Computed values

formula & space group & system & method & ⟨vF⟩ [×10⁵ m/s] \\
\hline
Ca5Cu2Cd & I4/mcm & r2SCAN structure & HSE & 5.40 \\
MgOs3B4 & Cmcm & r2SCAN structure, axes a < c < b & r²SCAN & 4.42 \\
WCoB & Pnma & r2SCAN structure, axes b < a < c & r2SCAN+SOC & 2.73 \\
A15 V3Sb & - & r2SCAN structure & LAK & 2.28 \\
Ca2Pd2Cd & Immm & r2SCAN structure, axes a < b < c & GGA-PBEsol & 7.39 \\
CaPtIn & Pnma & r2SCAN structure, axes b < a < c & r2SCAN+SOC & 5.88 \\
CuAl2-type AgIn2 & - & r2SCAN structure & LAK & 13.4 \\
Ti5Ge3 & P63/mcm & r2SCAN structure & HSE & 3.63 \\